Simulation summary

SrBa3O4(201) (Cmmm, no. 65), top layer SrBa3O4, then SrBa3O4, from the bulk band edges by DFT-r2SCAN => ionization potential (IP) 3.32 eV
Y2O2(O2) (C2/m), (11-1) surface, ending in O over O and Y, from the bulk band edges by DFT-HSE06 => ionization potential (IP) 6.67 eV
Ba2SiTe2S2(001) (P2_1/m, no. 11), top layer Ba, then Te, from the bulk band edges by DFT-HSE06 => ionization potential (IP) 4.05 eV
MgCdS2 (P-4m2), (001) surface, ending in half a plane of Cd over S and Cd, from the bulk band edges by DFT-r2SCAN => ionization potential (IP) 6.00 eV
diniobium pentoxide(001) (P1, no. 1), top layer 3 O, then O, 3 O and 4 Nb, from the bulk band edges by DFT-HSE06 => ionization potential (IP) 7.11 eV; vs observed: Nb2O5 (phase not stated): ionisation energy = 7.79 eV
BiGd3O7(010) (P-1, no. 2), top layer O, then O and 2 O, from the bulk band edges by DFT-HSE06 => ionization potential (IP) 6.75 eV
Cs2Ca3S4O16(100) (P2_1/c, no. 14), top layer O, then SO2, from the bulk band edges by DFT-r2SCAN => ionization potential (IP) 7.60 eV
SrLiP3O9(011) (P-1, no. 2), top layer Li, then half a plane of O, SrO and O, from the bulk band edges by DFT-r2SCAN => ionization potential (IP) 6.73 eV
alpha-Sr2V2O7 (P-1), (100) surface, ending in 2 O over O, from the bulk band edges by DFT-r2SCAN => ionization potential (IP) 7.82 eV
Bi2NiGaO6 (R3), (0001) surface, ending in Ga over 3 O, from the bulk band edges by DFT-r2SCAN => ionization potential (IP) 4.93 eV
Al7GaN8(021) (Cm, no. 8), top layer GaAl3N4, then Al4N4, from the bulk band edges by DFT-HSE06 => ionization potential (IP) 6.61 eV
GeTe2O6(001) (P2_1/c, no. 14), top layer half a plane of O, then half a plane of Ge, half a plane of O and O, from the bulk band edges by DFT-HSE06 => ionization potential (IP) 8.55 eV
MgCa3Te4(001) (P4/mmm, no. 123), top layer MgTe, then CaTe, from the bulk band edges by r²SCAN+rVV10 => ionization potential (IP) 5.54 eV
barium hexafluorostannate(11-20) (R-3, no. 148), top layer F, then F, F and BaSn, from the bulk band edges by DFT-r2SCAN => ionization potential (IP) 9.98 eV
AlAgGeO4(110) (I-4, no. 82), top layer O, then AgAl, from the bulk band edges by DFT-HSE06 => ionization potential (IP) 8.15 eV
fluorite plutonia(331), top layer O, then Pu, from the bulk band edges by DFT-r2SCAN => ionization potential (IP) 4.74 eV
half-Heusler RuVSb(111), top layer Sb, then Ru, from the bulk band edges by DFT-HSE06 => ionization potential (IP) 4.95 eV
CaSiP2O8(11-2) (C2/m, no. 12), top layer O, then O, from the bulk band edges by DFT-HSE06 => ionization potential (IP) 9.00 eV
GeSiS4(110) (I-4, no. 82), top layer half a plane of Ge, then S, from the bulk band edges by DFT-r2SCAN => ionization potential (IP) 6.75 eV
C10H12Br10S8(010) (P-1, no. 2), top layer 2 H, then S, from the bulk band edges by DFT-HSE06 => ionization potential (IP) 6.08 eV
Ba3In2P4O16(010) (P2_1/c, no. 14), top layer 2 O, then O, from the bulk band edges by DFT-HSE06 => ionization potential (IP) 7.61 eV
Zn3Ba2As2O2(103) (I4/mmm, no. 139), top layer BaZn, then As, from the bulk band edges by DFT-HSE06 => ionization potential (IP) 3.20 eV
CdMgTeSe(11-20) (R3m, no. 160), top layer CdMgTeSe, then CdMgTeSe, from the bulk band edges by r²SCAN+rVV10 => ionization potential (IP) 5.44 eV
SrLaO2(O2) (Cm), (110) surface, ending in La over O, from the bulk band edges by DFT-HSE06 => ionization potential (IP) 3.35 eV
zirconium(IV) molybdate(110) (Pmn2_1, no. 31), top layer O, then O, O and Mo, from the bulk band edges by DFT-r2SCAN => ionization potential (IP) 9.32 eV
Mo3WSe4S4(0001) (P3m1, no. 156), top layer Se, then Mo, Se, Se, Mo, Se, S and W, from the bulk band edges by r²SCAN+rVV10 => ionization potential (IP) 5.27 eV
RbCuO2 (Cmcm), (100) surface, ending in RbCuO2 over RbCuO2, from the bulk band edges by DFT-HSE06 => ionization potential (IP) 5.31 eV
Bi2NdO4Cl(001) (P4/mmm, no. 123), top layer half a plane of Cl, then Bi, from the bulk band edges by DFT-r2SCAN (remark: 4f levels left out) => ionization potential (IP) 7.08 eV
CdBe4Te5 (I-4m2), (001) surface, ending in half a plane of Cd over Te, from the bulk band edges by r²SCAN+rVV10 => ionization potential (IP) 4.17 eV
WO3 (Pbcm), (010) surface, ending in half a plane of O over half a plane of O and W, from the bulk band edges by DFT-r2SCAN => ionization potential (IP) 7.95 eV
HfS2 (P21/m), (100) surface, ending in 2 S over Hf, from the bulk band edges by DFT-HSE06 => ionization potential (IP) 6.48 eV
NaLiCO3 (P1), (001) surface, ending in Na over O, from the bulk band edges by DFT-r2SCAN => ionization potential (IP) 4.94 eV